## Nb [Im-3m]
PBEsol on rescaled r2SCAN geometries results
remark: not checked against measurements
bulk ballistic conductance per area at 300 K (along [1-1-1]): 1.92 ×10¹⁵ S/m²

## TaCl5* + AlCl2* → TaCl4* + AlCl3* step on the (110) surface of Al3Ta with Al termination
rev-vdW-DF2 results
remark: this method missed its lab check
activation barrier from the separately adsorbed reactants: 0.10 eV

## gas-phase dissociative electron attachment e⁻ + InMe(vinyl) → InMe⁻ + C2H3
B2GP-PLYP-D3(BJ)//ωB97X-D3(BJ) results
remark: not checked against measurements
thermochemical threshold energy at 0 K: 1.31 eV

## β-N4Si3, silicon vacancy defect (VSi), charge -1, spin 1/2, about C1 symmetry, nucleus: Si with 4 N at 1.73 to 1.74 Å, 3.92 Å from the atom with the most spin
hybrid DFT (HSE06) results
net spin on the atom (in its Voronoi cell): 0.003 electrons
net d spin on the atom (in its PAW sphere): 0.002 electrons

## PRh2 [No. 225], (001) surface orientation, in-plane transport direction orthogonal to [110], no grain boundaries, purely diffuse surface scattering
r2SCAN + a Boltzmann size-effect model results
remark: not checked against measurements; its bulk resistivity comes from a calculation that missed its lab check
thin-film resistivity at 295 K (5 nm thick): 13.6 μΩ cm
thin-film resistivity at 295 K (10 nm thick): 8.96 μΩ cm
thin-film resistivity at 295 K (20 nm thick): 6.41 μΩ cm

## thermal ALD of Rh on Rh(111) from RhCl3, then Zn(C2H5)2, doses: 10 Pa for 2 s then 100 Pa for 10 s, with 5 s purges
a mean-field microkinetic model on r2SCAN+rVV10//rev-vdW-DF2 (worse than guessing on published processes) results
remark: this model missed its lab check; saturation is unsure, as dense layers rebuild the surface; the slab's lower magnetic state isn't used; the cycles deposit an excess of the co-reactant's metal, off the film's composition, with solid C favoured; the co-reactant alone keeps depositing its own metal; the outcome rests on a by-product's vapour pressure, which is very unsure
net Rh growth per cycle (200 °C): 4.8 atoms/nm²
net Rh growth per cycle (300 °C): 22 atoms/nm²
net Rh growth per cycle (400 °C): 22 atoms/nm²

## *SiFN(CH3)2 → *SiN(CH3)2 + *F on t-MoSi2(112) (tetragonal phase, Si-terminated)
harmonic transition-state theory on rev-vdW-DF2 results
remark: this method missed its lab check on barriers; the surface itself rearranges
log10 of the forward rate constant in s⁻¹ (200 °C): 3.9
log10 of the forward rate constant in s⁻¹ (300 °C): 5.7
log10 of the forward rate constant in s⁻¹ (400 °C): 6.9

## SiMe3(NEt2) adsorbed on α-cristobalite SiO2(101) with 2.4 OSiMe3 and 2.4 OH per nm², non-dissociative adsorption, θ = 0.61 nm⁻²
rev-vdW-DF2//r2SCAN+rVV10 results
remark: not checked against measurements; one of several forms of this termination
adsorption energy (negative if bound): -0.52 eV

## ZnInGaO4 [R3m], Ca on In's site, ordered model, charge -1, no free-carrier scattering, 1e20 defects/cm³, 300 K, relaxation-time approximation
PBEsol (partly with r2SCAN force constants) + T-matrix and Boltzmann transport results
remark: the same calculation in r2SCAN missed its lab check on dopants that give free carriers; the defect's scattering is probably a little low; the real, disordered material conducts heat much less well
phonon frequency (below which 50% of the heat is carried): 1.6 THz
phonon mean free path (below which 50% of the heat is carried): 210 nm

## N2OSi2 [No. 36], zinc at the silicon position (ZnSi), lowest-energy configuration for each charge state
DFT (r2SCAN) results
remark: the supercell may bias an open shell's anisotropy; not checked against measurements
slope of the formation energy with tensile biaxial strain in the (001) plane (charge 0): -97 meV/%
slope of the formation energy with tensile strain under uniaxial stress along [100] (charge 0): -67 meV/%

## Cl(ads) on the Mo (110) facet, 1.8 Cl/nm², most stable site
r2SCAN+rVV10 on rescaled rev-vdW-DF2 geometries results
remark: the same calculation in rev-vdW-DF2 missed its lab check on pure metals
adsorption energy (Cl taken from gaseous HCl minus ½ H2, negative if exothermic): -2.25 eV

## OH adsorbed on hydroxylated wurtzite ZnO(0001), with 5.6 bridging OH per nm², non-dissociative adsorption, θ = 0.92 nm⁻²
r2SCAN+rVV10 results
remark: the program warned about an electronic state; a self-trapped state could be lower; the gap nearly closes, so it's sensitive to the cell and method; the slab has an unscreened polarization field; a bond of the surface opens
shortest bond from adsorbate O to surface Zn: 2.07 Å
largest change in O-H bond length on adsorption: -0.012 Å

## rutile TiO2 with 1 Al for Ti and 1 interstitial H in 8 formula units, lowest arrangement found, (001) film at -2% biaxial strain, space group P1
DFT (LDA) results
remark: not checked against measurements
strain energy relative to the stress-free cell: 27.5 meV per formula unit
mean in-plane stress (positive if tensile): -7.6 GPa

## Al substituting for Sc at the Al3Sc(111)/N-terminated TiN(111) coincidence interface, substituting on the most open Sc site, one antisite atom per 0.87 nm², matched at 1:4 surface cells, rotated by 0°, TiN strained by -3.4% and -3.4%
DFT (r2SCAN) results
remark: not checked against measurements; an idealized interface, with no sites tried inside the TiN
segregation energy from a substitutional site in bulk Al3Sc (negative if bound): -0.45 eV

## Hf0.5Zr0.5O2:Ga,Ta (3.12 and 3.12 cat%, respectively) in the monoclinic P21/c phase, cell and ions relaxed to zero stress, single Hf15Zr15GaTaO64 SQS cell
r2SCAN+rVV10 results
remark: not checked against measurements
Hill bulk modulus: 181 GPa
Hill shear modulus: 96 GPa

## CH2CHOH* dissociation to CH2COH* + H* at the (111) surface of nickel
optB88-vdW//rev-vdW-DF2 results
remark: not checked against measurements
reaction energy (each species adsorbed separately): -0.04 eV